Simulation summary

- oxygen interstitial near the heterointerface of an amorphous Al2O3 film on amorphous InGa3Zn2O8, 0.2 Å deep in the amorphous InGa3Zn2O8 measured from interface #1, number of bonds: 1 to O for charge +2 e, 2 to Ga and 2 to Zn for charge -2 e: HSE06 (remark: one site in one model; a metastable level; includes a wider rearrangement of the stack; its depth differs with its charge; this method missed its lab check) thermodynamic charge-state transition energy (+1/-1) measured from the valence band top of amorphous InGa3Zn2O8 1.85 eV